* Ag3LaGa2O6 in C2/m: r2SCAN mean electron effective mass 0.40 electron masses
* monoclinic LiBi4Nb3O14 in C2/c, monoclinic, +4.5% [001]/[010] shear strain: r2SCAN mean electron effective mass 1.42 electron masses
* C4O2S4 in P21/c, at 0.5 GPa: HISS mean electron effective mass 1.89 electron masses
* Cs4Rb4ZnHgBi4 in C2/m, at 1.5 GPa: r2SCAN mean electron effective mass 0.26 electron masses